First-principles data

At the HSE06 level, an O vacancy with added S near the interface of HfO2/SiO2 on Si0.75Ge0.25(001) strained to Si (0.1 Å deep in amorphous SiO₂, taking interface 1, its contact with the top (001) face of Si₀.₇₅Ge₀.₂₅, as the origin) (remark: one site in one model; not checked against measurements) shows a binding energy (positive if bound) relative to a free S atom (charge 0 before and after) of 3.65 eV, a binding energy (positive if bound) relative to a free S atom (Fermi level at the VBM of Si0.75Ge0.25) of 3.65 eV, a binding energy (positive if bound) relative to a free S atom (Fermi level at mid-gap of Si0.75Ge0.25) of 3.65 eV and a binding energy (positive if bound) relative to a free S atom (Fermi level at the CBM of Si0.75Ge0.25) of 3.65 eV. At the LAK ΔSCF on r2SCAN geometries level, a Ga atom (neighbours O at 1.84, 1.85 and 1.87 Å; H at 1.58 Å; nearest metal Ga at 2.90 Å; 1.58 Å from the defect) at an O vacancy with one H 3.0 Å away (charge -1; as H on metal; the missing O was bonded to 3 Ga; the metals nearest to the vacant site are Ga at 1.4 Å, Ga at 1.7 Å, Ga at 2.2 Å, Ga at 3.5 Å and Ga at 3.5 Å) in amorphous In-Ga oxide (In:Ga = 1:5) (remark: not checked against measurements; a learned potential made the glass; metals trap two of the electrons, and in HSE06 such forms are almost never as stable as charge +1; includes a lasting rearrangement of the glass; without the cell's charged background, about 0.2 eV higher per unit of positive charge) shows a core-level Ga 2p binding-energy shift (relative to its element's mean in the defect-free film) of -0.11 eV. At the r2SCAN molecular dynamics level, the recoil ejection of O from the surface of (100) germanium substrate, originally bare with buckled dimers in a p(2×2) pattern, that has taken up 0.8 × 10¹⁴ O atoms cm⁻² (outermost surface O, 2-fold coordinated to Ge, one run after a 7.036 eV kick straight out along the normal, lateral cell area 1.28 nm², 0 K) shows a gain in potential energy (at 82.37 fs) of 5.57 eV. According to PBEsol, Ca-Zr co-doped wurtzite Al₀.₇₅Sc₀.₂₅N with 8.33% Ca and 8.33% Zr on the cation sites (fully relaxed, one Al₂₈Sc₁₂Zr₄Ca₄N₄₈ SQS, uniform switching through the layered hexagonal (P6_3/mmc) structure) (remark: the same calculation in r2SCAN+rVV10 missed its lab check; real films switch at far lower fields) has an intrinsic coercive field from the path's steepest slope (forward) of 7.9 MV/cm and an intrinsic coercive field from the path's steepest slope (backward) of 7.1 MV/cm.